Simulation summary

Task: estimate the transition-state theory on optB88-vdW//r2SCAN+rVV10 result for the reaction [C4H9S]* + HfCl4 → Cl* + [C4H9S]HfCl3 at a full inhibitor layer of butanethiol (bound by BuSH → C4H9S* + H*; 5.1 per nm²), less one molecule per cell, on bare TiSi2 (C54) (001) (1.57 nm² cell, gas at 10 Pa) (remark: not checked against measurements; from a constrained structure, not a true saddle; the products lie above the transition state; the slab has a lower form; the top may be a constrained point on the way into the layer; with estimated vibrations).
Answer: kB T² d ln k/dT for the reaction from the adsorbed state at 250 °C 0.59 eV, log10[k(250 °C)/s⁻¹] for the adsorbed precursor state reacting 6.4 and log10 of the reaction probability at 250 °C -13.0

Q: What does transition-state theory on ωB97M-V//r2SCAN+rVV10 give for the reaction O-H* + HfCl4 → O-HfCl3* + HCl at a full inhibitor layer of butyl(dimethylamino)dimethylsilane (bound by SiMe2(nBu)(NMe2) + H* → SiC6H15* + C2H7N; 2.1 per nm²), less one molecule per cell, on OH-terminated amorphous SiO2 (4.1 OH nm⁻²) (1.45 nm² cell, gas at 10 Pa) (remark: not checked against measurements; one patch of a glass that a learned potential made; the slab has a lower form; with estimated vibrations)?
A: The kB T² d ln k/dT for the reaction from the adsorbed state at 250 °C is 0.69 eV, the log10[k(250 °C)/s⁻¹] for the adsorbed precursor state reacting is 6.4, the log10 of the reverse rate constant in s⁻¹ at 250 °C is 9.1 and the log10 of the reaction probability at 250 °C is -1.4.

Task: estimate the transition-state theory on HSE06-D3(BJ)//r2SCAN+rVV10 result for the reaction [C2H3O2]* + Ru(C6H6)(chd) → [C2H3O2]Ru(C6H6)* + chd (Ru(C6H6)(chd) = (benzene)(1,3-cyclohexadiene)ruthenium) at a full inhibitor layer of acetic acid (bound by AcOH + NH2* → C2H3O2* + NH3; 4.3 per nm²) on amorphous Si3N4, surface groups: 4.3 NH2/nm² + 4.3 NH/nm² (1.16 nm² cell, gas at 10 Pa) (remark: not checked against measurements; from a constrained structure, not a true saddle; its edge-sharing tetrahedra may be unusually reactive; one patch of a glass that a learned potential made; the slab has a lower form; the true top may be higher; with estimated vibrations).
Answer: kB T² d ln k/dT for the reaction from the adsorbed state at 250 °C 3.60 eV, log10[k(250 °C)/s⁻¹] for the adsorbed precursor state reacting -21.4 and log10 of the reaction probability at 250 °C -32.3

Task: estimate the transition-state theory on optB88-vdW//r2SCAN+rVV10 result for the reaction [CHO2]* + Ru(tmm)(CO)3 → [CHO2]Ru(tmm)(CO)2* + CO (Ru(tmm)(CO)3 = tricarbonyl(trimethylenemethane)ruthenium) at a full inhibitor layer of HCOOH (bound by HCOOH → CHO2* + ½ H2; 5.6 per nm²) on bare TiN(100) slab (1.78 nm² cell, gas at 10 Pa) (remark: not checked against measurements; from a constrained structure, not a true saddle; with estimated vibrations).
Answer: kB T² d ln k/dT for the reaction from the adsorbed state at 250 °C 2.28 eV, log10[k(250 °C)/s⁻¹] for the adsorbed precursor state reacting -8.8, log10 of the reverse rate constant in s⁻¹ at 250 °C 8.8 and log10 of the reaction probability at 250 °C -21.1

Task: estimate the transition-state theory on r2SCAN+rVV10 result for the reaction C3H7Cl2OSi* + H2O → C3H8Cl2OSi + OH* at a full inhibitor layer of trichloro(propyl)silane (bound by Si(nPr)Cl3 + H* → SiC3H7Cl2* + HCl; 2.5 per nm²) on OH-terminated amorphous HfO2 (6.7 OH nm⁻²) (1.19 nm² cell, gas at 10 Pa) (remark: this method missed its lab check on layers' densities and losses; one patch of a glass that a learned potential made).
Answer: kB T² d ln k/dT for the reaction from the adsorbed state at 250 °C 0.96 eV, lg(A/s⁻¹) for the forward reaction of the adsorbed reactant, T = 250 °C 11.6, log10[k(250 °C)/s⁻¹] for the adsorbed precursor state reacting 2.4, log10 of the reverse rate constant in s⁻¹ at 250 °C 10.9, kB T² d ln k_des/dT for the gaseous product at 250 °C 0.75 eV and log10 of the pre-exponential factor for product desorption in s⁻¹ at 250 °C 18.6

Task: estimate the transition-state theory on r2SCAN+rVV10 result for the reaction [C4H3N]H* + HfCp(NMe2)3 → [C4H3N]Hf(C5H5)(NMe2)2* + HNMe2 (HfCp(NMe2)3 = (cyclopentadienyl)tris(dimethylamido)hafnium) at a full inhibitor layer of pyrrole (bound by pyrrole → C4H4N* + ½ H2; 4.7 per nm²), less one molecule per cell, on bare tungsten(110) (1.48 nm² cell, gas at 10 Pa) (remark: not checked against measurements; from a constrained structure, not a true saddle; with estimated vibrations).
Answer: kB T² d ln k/dT for the reaction from the adsorbed state at 250 °C 0.60 eV, lg(A/s⁻¹) for the forward reaction of the adsorbed reactant, T = 250 °C 8.2, log10[k(250 °C)/s⁻¹] for the adsorbed precursor state reacting 2.4, log10 of the reverse rate constant in s⁻¹ at 250 °C 9.7 and log10 of the reaction probability at 250 °C -6.3

Task: estimate the transition-state theory on optB88-vdW//r2SCAN+rVV10 result for the reaction AcOH → OAc* + H* (by O-H scission; AcOH = acetic acid) on bare ruthenium(0001) (1.01 nm² cell, gas at 10 Pa) (remark: r2SCAN+rVV10 missed its lab check on sticking probabilities; with estimated vibrations).
Answer: kB T² d ln k/dT for the reaction from the adsorbed state at 250 °C 0.29 eV, log10[k(250 °C)/s⁻¹] for the adsorbed precursor state reacting 10.1, log10 of the reverse rate constant in s⁻¹ at 250 °C 1.3 and log10 of the reaction probability at 250 °C 0.0

Q: What does transition-state theory on r2SCAN+rVV10 give for the reaction MoO2Cl2 → MoO2Cl* + Cl* at a full inhibitor layer of bis(dimethylamino)dimethylsilane (bound by SiMe2(NMe2)2 → SiC6H17N2* + ½ H2; 2.0 per nm²) on bare molybdenum(110) (1.54 nm² cell, gas at 10 Pa) (remark: not checked against measurements; from a constrained structure, not a true saddle; the adsorbed precursor is ionized, so this holds only at about one per cell; the inhibitors move aside, over an unknown barrier; the top may be a constrained point on the way into the layer; with estimated vibrations)?
A: The kB T² d ln k/dT for the reaction from the adsorbed state at 400 °C is 0.10 eV, the lg(A/s⁻¹) for the forward reaction of the adsorbed reactant, T = 400 °C is 11.8 and the log10[k(400 °C)/s⁻¹] for the adsorbed precursor state reacting is 11.1.